F_O defect in melt-quenched amorphous InGaZnO$_4$ (quench rate: 3 K/ps), charge -1, as a fluoride ion, with two electrons trapped near it, with F bonded to Zn at 2.08 Å, In at 2.16 Å, In at 2.42 Å by DFT (r2SCAN) (remark: a learned potential made the glass) -> highest harmonic wavenumber of the defect's atoms, with the host held 378 cm-1, Bader charge of that F -0.80 e